Computed values

| Crystal | Space group | System | Method | Surface energy σ [J/m2] |
|---|---|---|---|---|
| Ga2NAs(11-20) surface | P3m1 | 7.1 Å thick film | PET-OMAD-S (machine-learned potential) | 0.1 |